Computed values

## elementary step cyclo[C(CHCH)CCCHCH]* → cyclo[C(CHC)CCCHCH]* + H* on the Ru(10-15) surface
optB88-vdW//rev-vdW-DF2 results
remark: not checked against measurements
reaction energy for separately adsorbed reactants and products: -0.22 eV

## C2H6* → C2H5* + H* on Mo(110)
RPBE//rev-vdW-DF2 results
remark: not checked against measurements
reaction energy for separately adsorbed reactants and products: -0.30 eV